compound & case & method & result \\
\hline
gaseous ScCl2(OEt) & name: dichloro(ethoxo)scandium & ωB97M-V//ωB97X-D3(BJ) & scandium 3d content of the orbital containing the added electron in the relaxed negative ion 56 %; scandium 4s content of the orbital containing the added electron in the relaxed negative ion 30 %; proportion of the additional electron's orbital in the relaxed negative ion not described by the free atoms' occupied shells 15 %; RMS orbital radius of the additional electron in the relaxed negative ion 1.7 Å \\
gaseous ScCl3(AsH3) & name: (arsine)trichloroscandium & ωB97M-V//ωB97X-D3(BJ) & scandium 3d content of the orbital containing the added electron in the relaxed negative ion 56 %; scandium 4s content of the orbital containing the added electron in the relaxed negative ion 13 %; hydrogen 1s content of the orbital containing the added electron in the relaxed negative ion 4 %; proportion of the additional electron's orbital in the relaxed negative ion not described by the free atoms' occupied shells 21 %; RMS orbital radius of the additional electron in the relaxed negative ion 1.7 Å \\
gaseous ScCl3 & name: scandium trichloride & ωB97M-V//ωB97X-D3(BJ) & scandium 3d content of the orbital containing the added electron in the relaxed negative ion 58 %; scandium 4s content of the orbital containing the added electron in the relaxed negative ion 24 %; proportion of the additional electron's orbital in the relaxed negative ion not described by the free atoms' occupied shells 17 %; RMS orbital radius of the additional electron in the relaxed negative ion 1.5 Å \\
gaseous ScMe & name: methylscandium & ωB97M-V//ωB97X-D3(BJ) & scandium 3d content of the orbital containing the added electron in the relaxed negative ion 69 %; scandium 4s content of the orbital containing the added electron in the relaxed negative ion 8 %; proportion of the additional electron's orbital in the relaxed negative ion not described by the free atoms' occupied shells 23 %; RMS orbital radius of the additional electron in the relaxed negative ion 1.5 Å \\